Calculated properties

formula	symmetry	theory	result
Sr3Zn3Ge2	Cmcm	DFT (r2SCAN)	Ge-site V_zz 6.10 ×10²¹ V/m²; germanium electric field gradient (EFG) asymmetry parameter 0.09; absolute value of the nuclear quadrupole coupling constant of germanium 28.9 MHz; highest Ge NQR frequency 4.81 MHz
Zr2CO	R-3m	DFT (r2SCAN)	Zr-site V_zz 2.59 ×10²¹ V/m²; zirconium electric field gradient (EFG) asymmetry parameter 0.00; absolute value of the nuclear quadrupole coupling constant of zirconium 11.0 MHz; highest Zr NQR frequency 3.31 MHz; C-site V_zz 0.49 ×10²¹ V/m²; carbon electric field gradient (EFG) asymmetry parameter 0.00
monoclinic C7H6N2S	P21/m	r2SCAN+rVV10	N-site V_zz -6.35 ×10²¹ V/m²; nitrogen electric field gradient (EFG) asymmetry parameter 0.35; absolute value of the nuclear quadrupole coupling constant of nitrogen 3.14 MHz; highest N NQR frequency 2.63 MHz; S-site V_zz 21.8 ×10²¹ V/m²; sulfur electric field gradient (EFG) asymmetry parameter 0.33
monoclinic CsCO2F	P21/m	DFT (r2SCAN)	Cs-site V_zz 4.70 ×10²¹ V/m²; cesium electric field gradient (EFG) asymmetry parameter 0.59; absolute value of the nuclear quadrupole coupling constant of cesium 0.390 MHz; highest Cs NQR frequency 0.080 MHz; C-site V_zz -3.79 ×10²¹ V/m²; carbon electric field gradient (EFG) asymmetry parameter 0.12
hexagonal UPdSn	P63/mmc	DFT (r2SCAN)	Pd-site V_zz -2.91 ×10²¹ V/m²; palladium electric field gradient (EFG) asymmetry parameter 0.08; absolute value of the nuclear quadrupole coupling constant of palladium 46.4 MHz; highest Pd NQR frequency 13.9 MHz; Sn-site V_zz 4.79 ×10²¹ V/m²; tin electric field gradient (EFG) asymmetry parameter 0.15
CsCuF5	Immm	DFT (r2SCAN)	Cs-site V_zz 8.88 ×10²¹ V/m²; cesium electric field gradient (EFG) asymmetry parameter 0.19; absolute value of the nuclear quadrupole coupling constant of cesium 0.736 MHz; highest Cs NQR frequency 0.157 MHz; Cu-site V_zz -4.87 ×10²¹ V/m²; copper electric field gradient (EFG) asymmetry parameter 0.03
rhombohedral GeP2S6	R3	r2SCAN+rVV10	Ge-site V_zz -0.49 ×10²¹ V/m²; germanium electric field gradient (EFG) asymmetry parameter 0.00; absolute value of the nuclear quadrupole coupling constant of germanium 2.33 MHz; highest Ge NQR frequency 0.389 MHz
triclinic TcH3C2O2Cl2	P-1	r2SCAN+rVV10	Tc-site V_zz 22.1 ×10²¹ V/m²; technetium electric field gradient (EFG) asymmetry parameter 0.21; absolute value of the nuclear quadrupole coupling constant of technetium 69.0 MHz; highest Tc NQR frequency 11.5 MHz
orthorhombic BaY2PdSe4	Cmcm	r2SCAN+rVV10	Ba-site V_zz 5.74 ×10²¹ V/m²; barium electric field gradient (EFG) asymmetry parameter 0.07; absolute value of the nuclear quadrupole coupling constant of barium 32.8 MHz; highest Ba NQR frequency 16.4 MHz; Y-site V_zz 2.31 ×10²¹ V/m²; yttrium electric field gradient (EFG) asymmetry parameter 0.87
triclinic C13H14BN3O	P1	r2SCAN+rVV10	B-site V_zz 0.68 ×10²¹ V/m²; boron electric field gradient (EFG) asymmetry parameter 0.38; absolute value of the nuclear quadrupole coupling constant of boron 0.669 MHz; highest B NQR frequency 0.343 MHz; O-site V_zz 15.9 ×10²¹ V/m²; oxygen electric field gradient (EFG) asymmetry parameter 0.75
hexagonal K3Ge2Nb3O13	P-62m	DFT (r2SCAN)	Ge-site V_zz 7.64 ×10²¹ V/m²; germanium electric field gradient (EFG) asymmetry parameter 0.00; absolute value of the nuclear quadrupole coupling constant of germanium 36.2 MHz; highest Ge NQR frequency 6.03 MHz; Nb-site V_zz -5.90 ×10²¹ V/m²; niobium electric field gradient (EFG) asymmetry parameter 0.14
tetragonal Y5Pt2As	I4/mcm	DFT (r2SCAN)	As-site V_zz 0.16 ×10²¹ V/m²; arsenic electric field gradient (EFG) asymmetry parameter 0.00; absolute value of the nuclear quadrupole coupling constant of arsenic 1.22 MHz; highest As NQR frequency 0.611 MHz